compound & space group & system & theory & remark & result \\
\hline
α-Ga2O3 & R-3c & P on O's site & r²SCAN & - & local magnetic moment on the P atom in charge state +4, within its PAW sphere 0.29 Bohr magnetons \\
anatase titanium dioxide & - & $\mathrm{Cu_{i}}$ diffusion, path: the lowest for long-range travel, charge +2 & r²SCAN & not checked against measurements & migration energy ΔE$_m$ 0.92 eV; migration volume ΔV$_m$ = ∂E$_m$/∂P 1.3 Å^3 \\
pristine Ru(0001) compared with an amorphous Si$_3$N$_4$ surface carrying 4.3 NH$_2$ and 4.3 NH groups per nm² & - & initial uptake of MoF6 with no inhibitor, partial pressure of the precursor: 10 Pa & transition-state theory on r2SCAN+rVV10 (no better than guessing on published processes) & this method missed its lab check on sticking probabilities; first steps on ideal surfaces, not a film's selectivity; one patch of a glass that a learned potential made; the slab has a lower form; this approach missed its lab check on selectivity & log10[uptake rate on Ru(0001) / uptake rate on Si$_3$N$_4$] at 250 °C 0.2; log10[uptake rate on Ru(0001) / uptake rate on Si$_3$N$_4$] at 400 °C 1.0; log10[uptake rate on Ru(0001) / uptake rate on Si$_3$N$_4$] at 550 °C 1.6 \\
the reactant complex of the gas-phase reaction Ru(C2H5)Cp(CO)2 + SiF(OSiH3)3 → RuCpF(CO)2 + Si(OSiH3)3(CH2CH3) & - & singlet; second reactant: a molecular model of a fluoride; surface modeled: silica & ωB97X-D3(BJ) & - & Ru-C bond length (bond that breaks during the reaction) 2.13 Å; Mayer bond index of the Ru-C bond that the reaction cleaves 0.93; Si-F bond length (bond that breaks during the reaction) 1.59 Å; Mayer bond index of the Si-F bond that the reaction cleaves 1.17; distance between the Ru and F atoms that become bonded in the reaction 4.24 Å; Mayer bond order of the Ru–F bond formed in the reaction 0.00 \\
the gas-phase dissociative electron attachment e⁻ + CrOF3 → CrF3 + O⁻ & - & - & B2GP-PLYP-D3(BJ)//ωB97X-D3(BJ) & not checked against measurements; spin-contaminated & 0 K thermochemical limit for the reaction 1.64 eV \\
reaction Fe(PF$_3$)(g) + e⁻ → Fe⁺(g) + PF$_3$⁻(g) + e⁻ & - & - & B2GP-PLYP-D3(BJ)//ωB97X-D3(BJ) & not checked against measurements; a ground state's spin is unsure & 0 K thermochemical limit for the reaction 8.23 eV \\
gaseous GeMe2I2 & - & name: diiododimethylgermane & ωB97X-D3(BJ) & - & vibrational zero-point energy 2.063 eV \\
bare Ru(0001) & - & band of the in-plane vibration of H bonded to three Ru (the lower in wavenumber of 2 such; one mode per cell) at the reacting site after the step EtSH → SEt* + H* (EtSH dissociates at a bond to H), 1.0 nm² cell & PBEsol & such values missed their lab check in r2SCAN+rVV10; the product may have lower forms & harm. freq. 795 cm^-1 \\